Crystal & Symmetry & Case & Functional & Remark & Formation energy [eV/atom] & measured \\
\hline
rhombohedral B$_{4}$C & - & - & r2SCAN+SOC & - & -0.07 & formation enthalpy -17.1 kcal/mol (298 K) \\
C1 Si1 Ta1 V1 & R3m, rhombohedral & - & PET-OMAD-S (machine-learned potential) & - & -0.50 & - \\
Au2 Mn3 Pt1 Sb3 & P3m1, trigonal & - & DFT (LDA) & doubtful: it includes the strain energy of another functional's geometry & 0.22 & - \\
TaNbTe2Se2 & - & sheet & DFT-PBEsol & - & -0.60 & - \\
Ga4 S2 Se1 Te1 & P3m1, trigonal & - & SevenNet-0+D3(BJ) (machine-learned potential) & - & -0.54 & - \\
Al1 La1 O3 & I4/mcm, tetragonal & - & DFT-r2SCAN & doubtful: it includes the strain energy of another functional's geometry & -3.69 & Al1 La1 O3 (perovskite, R-3c): formation enthalpy -3.7345 eV/atom (298 K) \\
C2 Mo1 Si1 & P$\bar{4}$m2, tetragonal & - & DFT-r2SCAN & - & 0.36 & - \\
Al1 P3 Y2 & P$\bar{6}$m2, hexagonal & - & PET-OMAD-S (machine-learned potential) & - & -1.03 & - \\
K1 La1 O6 Ti2 & P4/mmm, tetragonal & - & MACE-MPA-0 (machine-learned potential) & - & -3.19 & - \\
ZnMn2Se4 & Fd-3m & - & PET-OMat-S (machine-learned potential) & - & -0.51 & - \\
Se4 Sn1 Zr1 & P$\bar{3}$m1, trigonal & - & r2SCAN+D3(BJ) & - & -1.01 & - \\
Cd1 Pb5 Te6 & C2/m, monoclinic & - & DFT (LDA) & doubtful: it includes the strain energy of another functional's geometry & -0.32 & - \\
Al3 La2 O9 Sc1 & Cmmm, orthorhombic & - & DFT-PBEsol & doubtful: it includes the strain energy of another functional's geometry & -3.21 & - \\
Zn5Se4Te & Imm2 & - & optB88-vdW & - & -0.67 & - \\
P2 Sb1 Ti2 & P6$_{3}$/mmc, hexagonal & - & rev-vdW-DF2 & - & -0.44 & - \\
Mo3CrN4 & C2/m & - & DFT-PBEsol & - & -0.61 & - \\